First-principles data

| Crystal | System | Theory | Remark | Initial-state Ga 1s binding-energy shift (relative to its element's mean in the defect-free film) [eV] | Initial-state Ga 1s binding-energy shift (relative to the same atom without the defect) [eV] |
|---|---|---|---|---|---|
| a-GaZnO (Ga:Zn = 5:1) | Ga atom (bonded to 5 O; 3.47 Å from the defect) at an O vacancy holding two H (charge +2; as one H on metal and a hydroxyl; the missing O was bonded to 3 Ga; nearest metals Ga at 1.8 Å, Ga at 2.0 Å, Ga at 2.2 Å, Ga at 3.1 Å and Zn at 3.6 Å) | r2SCAN | not checked against measurements; a learned potential made the glass; without the cell's charged background, about 0.2 eV higher per unit of positive charge; with the core hole its sign may differ | -0.11 | 0.02 |